Calculated properties

r2SCAN+rVV10, from the optical spectrum gives rhombohedral SrCu₂Ga (space group R-3m) (wavelength: 633, thickness: 10) a conduction-electron plasma energy of 5.91 eV. r2SCAN+rVV10, from the optical spectrum gives hexagonal YZnSi (space group P6₃/mmc) a conduction-electron plasma energy of 4.40 eV. r2SCAN+D4, from the optical spectrum predicts that tetragonal ZrGeTe (space group P4/nmm) has a conduction-electron plasma energy of 3.30 eV. r2SCAN, from the optical spectrum predicts that WCoP (space group Pnma) has a conduction-electron plasma energy of 2.66 eV. r2SCAN, from the optical spectrum gives orthorhombic LiCuAl (space group Pnma) (wavelength: 633, thickness: 10) a conduction-electron plasma energy of 6.62 eV. r2SCAN+rVV10, from the optical spectrum gives rhombohedral Pt₃CuBi₈ (space group R-3) a conduction-electron plasma energy of 3.74 eV. r2SCAN, from the optical spectrum gives SbP (space group R3m) a conduction-electron plasma energy of 1.96 eV. r2SCAN, from the optical spectrum gives rhombohedral ScNbC₂ (space group R-3m) a conduction-electron plasma energy of 3.44 eV. r2SCAN, from the optical spectrum gives tetragonal Li₇Lu₂Ir₃ (space group P4/mmm) a conduction-electron plasma energy of 4.89 eV. r2SCAN, from the optical spectrum gives cubic SrCaAu₂ (space group Fm-3m) a conduction-electron plasma energy of 6.12 eV. r2SCAN, from the optical spectrum predicts that tetragonal Sr₂Mg₂Hg (space group I4/mmm) has a conduction-electron plasma energy of 4.81 eV. r2SCAN, from the optical spectrum predicts that Co2Si-type dinickel germanide has a conduction-electron plasma energy of 4.19 eV. PBEsol, from the optical spectrum gives orthorhombic YNiSi₂ (space group Cmcm) (wavelength: 633, thickness: 10) a conduction-electron plasma energy of 4.10 eV. r2SCAN, from the optical spectrum gives tetragonal CsRu₂As₂ (space group I4/mmm) a conduction-electron plasma energy of 3.03 eV. r2SCAN, from the optical spectrum gives rhombohedral PtCu₄Al₂ (space group R-3m) a conduction-electron plasma energy of 7.78 eV. r2SCAN+rVV10, from the optical spectrum gives rock-salt HgTe (space group Fm-3m) a conduction-electron plasma energy of 6.38 eV. r2SCAN, from the optical spectrum gives cubic Pd₃In₇ (space group Im-3m) a conduction-electron plasma energy of 4.91 eV. r2SCAN, from the optical spectrum gives hexagonal K₂BaPt₃P₃ (space group P-6m2) a conduction-electron plasma energy of 5.53 eV. PBEsol, from the optical spectrum predicts that orthorhombic V₂Pd (space group Fmmm) (wavelength: 633, thickness: 10) has a conduction-electron plasma energy of 4.98 eV. r2SCAN, from the optical spectrum predicts that cubic LiScAu₂ (space group Fm-3m) has a conduction-electron plasma energy of 6.94 eV. r2SCAN, from the optical spectrum gives niobium tin carbide MAX phase a conduction-electron plasma energy of 5.50 eV. r2SCAN, from the optical spectrum gives HfMoSi (space group F-43m) a conduction-electron plasma energy of 2.82 eV. r2SCAN+rVV10, from the optical spectrum gives cubic PtPbBi (space group F-43m) a conduction-electron plasma energy of 6.73 eV. r2SCAN+rVV10, from the optical spectrum predicts that trigonal Ti₂CH₂ (space group P-3m1) has a conduction-electron plasma energy of 3.85 eV.